| crystal | symmetry | system | functional | remark | result |
|---|---|---|---|---|---|
| La3ScPt4 intermetallic | No. 123 | - | r2SCAN | - | formation energy from the elements -1.15 eV per atom |
| CePtPO | No. 129 | at 16 GPa | r2SCAN | - | volume change -10.94 % |
| TaCo intermetallic | No. 221 | - | PET-OMat-S (machine-learned potential) | not the ground state | average volume per atom 14.6 Å³ per atom |
| RbGaBr6 | P1 | - | PBEsol | without LO-TO splitting | ω_max(Γ) 275 cm-1 |
| lithium iridium silver oxide LiIr2AgO6 | No. 146 | -1% strain applied along the [11-20] axis | vdW-DF-cx | - | calculated VBM–CBM gap 0.00 eV |
| indium niobium sulfide InNbS3 | No. 11 | fixed AuNbS3 cell | LDA | - | N(E) within ~0.2 eV of EF 0.319 states/eV per atom |
| potassium barium antimonide KBaSb | No. 189 | - | PET-OMat-S (machine-learned potential) | - | lowest zone-center optical phonon frequency (negative if imaginary) 46.14 cm-1 |
| Ru4Rh3 intermetallic | No. 139 | - | PET-OMat-S (machine-learned potential) | - | elastic tensor component C44 210.5 GPa; VRH Poisson's ratio 0.246; aggregate compressional wave velocity VP 6.377 km/s; aggregate shear-wave velocity VS 3.703 km/s; θD from elastic constants 508.8 K |